Simulation summary

| Crystal | Symmetry | System | Method | Remark | Formation energy [eV] |
|---|---|---|---|---|---|
| CsKCdSn | Amm2 | neutral K interstitial, 32-atom cell, μi = μi(pure element) | HSE | doubtful: it includes the strain energy of another functional's geometry | 0.9 |
| Pt2Pd7 | P-62m | neutral Pt antisite on the Pd site (11-fold site), 27-atom host supercell, Pd-rich regime | r2SCAN+SOC | doubtful: it includes the strain energy of another functional's geometry | -0.3 |
| In3AlAs2Sb2 | P1 | neutral Al-site vacancy, 32-atom cell, μi = μi(pure element) | TM | doubtful: it includes the strain energy of another functional's geometry | 2.7 |
| RuPtNiAl3 | P4mm | neutral Ni-site vacancy, 24-atom cell, μi = μi(pure element) | r²SCAN | - | 1.4 |
| Sc5ZrP6 | C2/m | neutral Sc antisite on the P site (site 2 of 2), 36-atom cell, μi = μi(pure element) | GGA-PBEsol | - | 5.0 |
| Sr4HfO6 | R-3c | neutral Hf-site vacancy, 44-atom cell, μi = μi(pure element) | r2SCAN+D3(BJ) | doubtful: it includes the strain energy of another functional's geometry | 15.1 |
| K2LiSb | Cmcm | neutral Li antisite on the Sb site, 32-atom cell, μi = μi(pure element) | r²SCAN | doubtful | 3.8 |
| Mn2FeInN | P4/mmm | neutral In vacancy, 30-atom cell, from the pure elements | MACE-MPA-0 (machine-learned potential) | - | 1.7 |
| ZrTaMo2S8 | P-6m2 | neutral S-site vacancy (site 3 of 4), 36-atom cell, μi = μi(pure element) | r2SCAN+rVV10 | doubtful: the cells may differ in a second way, such as a distortion that only some of them made, so their differences needn't come from the stated change | 3.6 |
| TaW2MoSi8 | C2/m | neutral interstitial C atom, 36-atom cell, μi = μi(pure element) | GGA-PBEsol | - | 3.8 |
| WMoS2Te2 | P-3m1 | neutral Te interstitial, 48-atom cell, from the pure elements | PET-OMat-S (machine-learned potential) | doubtful: it includes the strain energy of another functional's geometry | 3.0 |
| Sr2Ti2O5 | P4/mmm | neutral Ti-site vacancy, 36-atom cell, μi = μi(pure element) | WC | doubtful: it includes the strain energy of another functional's geometry | 3.7 |